| crystal | system | theory | remark | net s spin on the atom (in its PAW sphere) [electrons] | net p spin on the atom (in its PAW sphere) [electrons] | net d spin on the atom (in its PAW sphere) [electrons] |
|---|---|---|---|---|---|---|
| a-InGaZnO₄ (low density, 5.24 g/cc) | Zn atom (neighbours O at 1.90, 1.99 and 2.12 Å; nearest metal In at 2.96 Å; 2.27 Å from the defect) at an O vacancy (charge +1; the missing O was bonded to 1 In and 3 Zn; nearest metals In at 1.9 Å, Zn at 2.3 Å, Zn at 2.3 Å, Zn at 2.5 Å and Ga at 3.8 Å) | LAK on r²SCAN geometries | a learned potential made the glass; this form is never the stable one in HSE06 | 0.019 | 0.014 | 0.013 |